{"formula": "CaY₅Ag₃", "sg": "Amm2", "xc": "HSE06", "remark": "doubtful: it includes the strain energy of another functional's geometry", "energy of mixing from Ca2Ag and Y2Ag in the P-62m structure [meV/atom]": 34.31}